DFT results

Compound & Space group & Theory & Formation energy [eV per atom] \\
\hline
rhombohedral V16Si7CO56 & R-3, no. 148 & r²SCAN & -2.43 \\